{"compound": "Fe₃As", "space_group": "Pm-3n", "method": "HSE06", "formation energy [eV/atom]": -0.15}